Computed values

Q: What does DFT (r2SCAN) give for a (11-20)-oriented surface of SrMgAgZn (space group #160) (9.3-Å-thick slab)?
A: The average DOS within approximately ±0.2 eV of the Fermi level is 0.728 states/eV per atom.

Task: estimate the HSE03 result for KVS2O8 (space group C2/m) (remark: doubtful).
Answer: computed maximum gap around the Fermi energy 2.514 eV

Task: estimate the r2SCAN+D3(BJ) result for a neutral Ga-site vacancy (VGa) in Ta₅GaB₂ (space group #69) (periodic cell with 32 atoms).
Answer: average DOS within approximately ±0.4 eV of the Fermi level 0.530 states/eV per atom

Q: What does PBEsol+DMFT give for a Sn-on-I substitution (SnI) (site 3 of 4) in BaPdI₄O₁₂ (space group #1) (dopant: Sn, 25%)?
A: The largest long-lived d-shell local moment in the paramagnetic state is 0.942 μB and the largest unscreened (instantaneous) d-shell local moment is 1.263 μB.

Q: What does DFT-PBEsol give for a (11-20)-oriented surface of ScInS₂ (space group #166) (3.7-Å-thick slab)?
A: The surface energy is 0.51 J/m^2.

Q: What does HISS give for a neutral Pb-site vacancy (VPb) in a sheet of CaPb₂Br₆ (periodic cell with 27 atoms)?
A: The ionisation energy is 7.82 eV.

Q: What does hybrid DFT (HSE06) give for Fr₂ZnCdSb₂ (space group #38)?
A: The average volume per atom is 40.4 Å^3/atom.

Q: What does rVV10 give for ZrGeSSe₃ (space group #36)?
A: The K0 is 31 GPa.

Task: estimate the DFT (r2SCAN) result for the (010) surface of CoCrP2 (space group P21/m) (9.2 Å film) (remark: doubtful).
Answer: E_vac − EF 4.78 eV

Task: estimate the DFT (r2SCAN) result for a (11-20)-oriented surface of ordered YTe₀.₅S₀.₅ (space group #194) (10.0-Å-thick slab).
Answer: E_vac − EF 2.87 eV

Task: estimate the r2SCAN+D4 result for a Zn-on-Si substitution (ZnSi) (site 3 of 5) in 15R-SiC (on 1 of 35 sublattice sites).
Answer: energy of substitution 4.74 eV

Q: What does r2SCAN+rVV10 give for Sn substituting for C in Si3CGe2 (space group C2221) (1 in 4)?
A: The energy of substitution is 1.50 eV.